First-principles data

Crystal; Space group; Case; Functional; Remark; Substitution energy [eV]
rhombohedral Ga4In2P5As; R3; sulfur atom occupying a phosphorus lattice site (next to 4 Ga), 1 out of 10; MACE-MPA-0 (machine-learned potential); -; -0.1
rock salt SrO; -; calcium atom occupying a strontium lattice site, 1 out of 16; vdW-DF3-opt2; -; -0.2
IrNi2Zn4; I4/mmm; Mn substituting for Ir, 1 in 4; PET-OMat-S (machine-learned potential); -; 1.3
tetragonal BiAu2Sr2; P4/mbm; copper atom occupying a gold lattice site, 1 out of 12; PET-MAD-S 1.6 (machine-learned potential); -; 1.1
hexagonal PdPtLa2P2; P-6m2; arsenic atom occupying a phosphorus lattice site (next to 3 Pd), 1 out of 8; r2SCAN+SOC; doubtful: it includes the strain energy of another functional's geometry; 0.2
delta′-Ti2N; -; sulfur atom occupying a nitrogen lattice site, 1 out of 10; r²SCAN; -; 2.6
Ba2Au4ZnGa3; C222; Al substituting for Ga (4-fold site), 1 in 9; optPBE-vdW; doubtful: it includes the strain energy of another functional's geometry; -0.1
cubic ordered Hf0.75Ti0.25O2; P-43m; nitrogen atom occupying an oxygen lattice site (3-fold site), 1 out of 16; GGA-PBEsol; -; 5.4
orthorhombic ordered Sc0.5In0.375Al0.125N; Pmm2; phosphorus atom occupying a nitrogen lattice site (site 3 of 6), 1 out of 16; HSE; doubtful: it includes the strain energy of another functional's geometry; 3.1
monoclinic Mo3NbS3Se5; Cm; chlorine atom occupying a sulfur lattice site (next to 2 Mo and 1 Nb), 1 out of 6; r2SCAN+D3(BJ); -; -0.4
rock salt KH; -; rubidium atom occupying a potassium lattice site, 1 out of 16; r²SCAN; -; 0.1
monoclinic AuScCaSe3; P2_1/m; indium atom occupying a calcium lattice site, 1 out of 4; OFR2; doubtful: it includes the strain energy of another functional's geometry; 3.5
CuAu-ordered AlCuSe2; -; zinc atom occupying a copper lattice site, 1 out of 8; HSE06+D3(BJ); doubtful: it includes the strain energy of another functional's geometry; 1.6
tetragonal SrHfO3; I4/mcm; Ti substituting for Sr, 1 in 8; r²SCAN; -; 3.9
cubic ZnMn3C; Pm-3m; gallium atom occupying a zinc lattice site, 1 out of 7; r²SCAN; -; -0.3
tetragonal InSc; P4/mmm; hafnium atom occupying a scandium lattice site, 1 out of 16; r2SCAN+rVV10; -; 0.8
Ba2AgIn7; C222; Sn substituting for In (site 1 of 5), 1 in 21; GGA-PBEsol; -; 0.0
tetragonal AlZnLa; P4/nmm; indium atom occupying an aluminum lattice site, 1 out of 8; optB86b-vdW; doubtful: it includes the strain energy of another functional's geometry; 0.2
hexagonal NbC; P6_3/mmc; vanadium atom occupying a niobium lattice site (site 1 of 2), 1 out of 24; GGA-PBEsol; -; 0.7
cubic Ir3Nb; Pm-3m; tungsten atom occupying a niobium lattice site, 1 out of 8; LAK; doubtful: it includes the strain energy of another functional's geometry; 1.5
hexagonal Ca3SiO5; P6_3mc; fluorine atom occupying an oxygen lattice site (site 3 of 3), 1 out of 20; r²SCAN; -; 2.1
orthorhombic ordered HgS0.5Se0.25Te0.25; Pmm2; arsenic atom occupying a selenium lattice site, 1 out of 4; vdW-DF-cx; doubtful: it includes the strain energy of another functional's geometry; 1.0
KZn4P3; R-3m; As substituting for P (6-fold site), 1 in 12; r²SCAN; -; 0.0
trigonal PtScY; P31m; titanium atom occupying an yttrium lattice site, 1 out of 9; HSE; -; 1.2
monoclinic NbTe4; C2/c; palladium atom occupying a niobium lattice site, 1 out of 6; PET-OMat-S (machine-learned potential); -; 1.7
orthorhombic NbAg3Se2Te2; Cmm2; zinc atom occupying a silver lattice site (site 2 of 2), 1 out of 12; SevenNet-0+D3(BJ) (machine-learned potential); -; -1.0
tetragonal ZnPt2MgSr; I-4m2; lanthanum atom occupying a strontium lattice site, 1 out of 5; r²SCAN; -; -0.7
orthorhombic CuLaSrTe3; Cmcm; magnesium atom occupying a copper lattice site, 1 out of 6; r2SCAN+SOC; doubtful: it includes the strain energy of another functional's geometry; -0.4
tetragonal La2CaSe4; I-42d; chlorine atom occupying a selenium lattice site, 1 out of 16; r2SCAN+D3(BJ); -; 0.3
Na3Ca3InP4; P63mc; Li substituting for Na, 1 in 12; PET-OMAD-S (machine-learned potential); -; -0.2
6R-TaSe2; R3m; I substituting for Se (site 3 of 4), 1 in 16; r²SCAN; doubtful: it includes the strain energy of another functional's geometry; 0.2
trigonal In2Sc3YN6; P3m1; sulfur atom occupying a nitrogen lattice site (site 1 of 6), 1 out of 24; SevenNet-0 (machine-learned potential); -; 1.0